Computed values

| formula | case | functional | remark | Gibbs free energy barrier at 80 °C (largest rise from the reactants or any preceding minimum) [kJ mol⁻¹] | log₁₀(k_TST/s⁻¹) per bond (80 °C, [etchant] = 1 M) |
|---|---|---|---|---|---|
| reaction of HF with the titanium silicate model compound TiF3-OSi(OH)3 to break the Ti–O bond under aqueous conditions | 3 added explicit waters, c(etchant) = 1 mol/L, via initial addition of the new group to the metal | ωB97M-V/SMD//B3LYP-D4 | this method missed its lab check; the change with temperature is unreliable; the metal has fewer neighbors than in many solids, so may react far more easily than its film; the metal may hold too few waters; ωB97M-V's barriers on metals are below measured ones; forms with a further bridge, which can be much lower, were left out | 42.1 | 6.6 |